Task: estimate the PBEsol result for MnPd5Si (P4/mmm) (+3.6% biaxial strain in the (001) plane, other dimensions held).
Answer: energy relative to the unstrained cell 41.93 meV/atom and mean in-plane stress, positive in tension 11.62 GPa

Q: What does PBEsol give for ordered In₀.₅Ga₀.₅N (R3m, #160) (shear strain of +1.2% between the [112̄0] and [11̄00] directions)?
A: The energy relative to the unstrained cell is 0.485 meV/atom and the shear stress is 0.970 GPa.

Task: estimate the PET-MAD-S 1.6+D3(BJ) (machine-learned potential) result for BaNb2O6 (Pmma) (-1.6% biaxial strain in the (010) plane).
Answer: energy relative to the unstrained cell 7.334 meV/atom and mean in-plane stress, positive in tension -5.463 GPa

Task: estimate the EAM (force field) result for Mo₂Ag₃Co₃ (Amm2, #38) (uniaxial strain ε = -1.5% along [010]).
Answer: energy relative to the unstrained cell 1.396 meV/atom and uniaxial stress, positive in tension -2.025 GPa

Q: What does PBEsol give for ordered InP₀.₆Sb₀.₄ (Imm2, #44) (biaxial ε∥ = +4.5%, (001) plane)?
A: The energy relative to the unstrained cell is 23.82 meV/atom and the mean in-plane stress, positive in tension is 2.812 GPa.

Q: What does r²SCAN give for NaRhF₆ (R3̄, #148) (biaxial ε∥ = +0.5%, (0001) plane) (remark: doubtful: the cell may not be fully relaxed)?
A: The energy relative to the unstrained cell is -0.121 meV/atom.

Task: estimate the BKS (force field) result for β-cristobalite silica (I4̄2d, #122) (biaxial ε∥ = +1.2%, (100) plane) (remark: doubtful).
Answer: energy relative to the unstrained cell 4.153 meV/atom and mean in-plane stress, positive in tension 3.282 GPa

Q: What does SevenNet-0 (machine-learned potential) give for MgRhCo₂C (P4/mmm, #123) (biaxial ε∥ = +0.75%, (001) plane)?
A: The energy relative to the unstrained cell is 1.283 meV/atom and the mean in-plane stress, positive in tension is 2.291 GPa.

Task: estimate the rSCAN result for chalcopyrite silver indium selenide (uniaxial strain ε = +1.6% along [001]).
Answer: energy relative to the unstrained cell 0.543 meV/atom and uniaxial stress, positive in tension 0.367 GPa

Q: What does PBEsol+D3(BJ) give for Pb₃Be₃S₂Se₄ (Cm, #8) (uniaxial strain ε = -0.75% along [010])?
A: The energy relative to the unstrained cell is 0.288 meV/atom and the uniaxial stress, positive in tension is -0.517 GPa.

Q: What does vdW-DF-C09 give for PtSCl₂ (P1̄, #2) (under biaxial strain of +2.4% in the (100) plane, other dimensions fixed) (remark: doubtful: it relaxed to a cell whose proportions differ from the given one's by over 8%)?
A: The energy relative to the unstrained cell is 5.760 meV/atom and the mean in-plane stress, positive in tension is 1.711 GPa.

Q: What does WC give for antiperovskite Ba₃SnO (Pm3̄m, #221) (uniaxial strain ε = +3% along [001])?
A: The energy relative to the unstrained cell is 5.783 meV/atom and the uniaxial stress, positive in tension is 1.892 GPa.